| Crystal | Space group | Case | Theory | Remark | E_surf [J/m²] |
|---|---|---|---|---|---|
| ThTe2 | Immm | (013) surface | r2SCAN+rVV10 | - | 0.50 |
| Heusler Ni2ZrGa | Fm-3m | (331) surface, no spin | r2SCAN | - | 1.88 |
| tungsten tetraboride(10-12) surface | P63/mmc, hexagonal | - | r2SCAN | - | 3.40 |
| La2 Ni1 Sb1(101) surface | Pnma, orthorhombic | - | r2SCAN | - | 0.81 |
| gamma′-trinickel aluminide(111) surface | - | NSP calculation | PBE | - | 1.88 |
| delta-MoN | P63mc | (10-10) surface | r2SCAN | - | 2.30 |
| ordered Cd0.5Zn0.5O(110) surface | I-42d, tetragonal | - | r2SCAN+rVV10 | - | 1.19 |
| Ni1 Zr2(103) surface | I4/mmm, tetragonal | NSP calculation | r2SCAN | - | 1.55 |
| HT-TiPtGe(100) surface | Pnma, orthorhombic | - | r2SCAN | - | 1.86 |
| AgO | Fm-3m | (111) surface | r2SCAN | - | 0.35 |
| Ba1 N1 Ni1(100) surface | Pbcm, orthorhombic | - | r2SCAN | - | 0.90 |
| H1 Pt2 Sr2(10-10) surface | P-6m2, hexagonal | - | r2SCAN | - | 0.68 |
| zinc-blende mercury(II) telluride(100) surface | - | - | PBE | - | 0.11 |
| Cd2 I6 Sr1(0001) surface | P-31m, trigonal | - | r2SCAN+rVV10 | - | 0.09 |
| Nd1 P3 Se1 Th1(001) surface | P2/m, monoclinic | - | r2SCAN | - | 0.39 |
| C1 Ti1 V2(111) surface | P4/nmm, tetragonal | - | r2SCAN+rVV10 | - | 2.74 |
| lithium magnesium orthophosphate(010) surface | Cmcm, orthorhombic | same facet, different termination | r2SCAN | - | 2.44 |
| Ba2 Ir3 Rh1(10-11) surface | R-3m, rhombohedral | - | r2SCAN | - | 0.61 |
| Rh2 Th1(21-30) surface | P63/mmc, hexagonal | - | r2SCAN | - | 1.38 |
| TiOBr2 | C2 | (100) surface | r2SCAN+rVV10 | - | 0.25 |
| polonium(IV) oxide(331) surface | Fm-3m, cubic | - | r2SCAN+rVV10 | - | 0.78 |
| lead bromide fluoride(001) surface | P4/nmm, tetragonal | - | r2SCAN+rVV10 | - | 0.22 |
| Ag1 Li1 O2(101) surface | I4122, tetragonal | - | r2SCAN+rVV10 | may be polar | 1.23 |
| Ac3 Ge2 Pt1(102) surface | Pnma, orthorhombic | - | r2SCAN | - | 0.84 |